Calculated properties

- Si (#227), periodically ordered alloy containing 1 Sn_Si per 16 Si lattice sites, cell formula Si₁₅Sn, SG F4̄3m, charge 0, shear plane (111), shear direction [112̄], other σ_ij = 0: r²SCAN separation of the silicon–tin neighbours most extended by the load when sheared to 17.5% strain 2.539 Å, separation of the silicon–tin neighbours most extended by the load when sheared to 21% strain 2.551 Å, separation of the silicon–tin neighbours most extended by the load when sheared to 24.5% strain 2.564 Å, separation of the silicon–tin neighbours most extended by the load when sheared to 28% strain 2.579 Å, separation of the silicon–tin neighbours most extended by the load when sheared to 31.5% strain 2.594 Å, separation of the silicon–tin neighbours most extended by the load when sheared to 35% strain 2.612 Å